First-principles data

r²SCAN+rVV10 run on MFM capacitor at V = 0 (film: Pca21 Hf0.5Zr0.5O2 (111), both electrodes: Ru (0001)), 6 cation planes thick, ordered alloy, hcp Ru strained to fit the film, abrupt single-domain model, polarization counted from cubic fluorite, with 1/2 O removed and 1/2 N added for each outermost cation at its top interface, polarized toward the top interface, at the interface that the polarization points toward (remark: not checked against measurements) finished: areal density of N(film)–Ru(electrode) contacts = 13.3 per nm², shortest distance from a film nitrogen atom to an electrode ruthenium atom = 2.04 Å, mean contact distance d(N_film–Ru_electrode) = 2.08 Å, areal density of O(film)–Ru(electrode) contacts = 2.2 per nm², shortest distance from a film oxygen atom to an electrode ruthenium atom = 2.15 Å, mean contact distance d(O_film–Ru_electrode) = 2.15 Å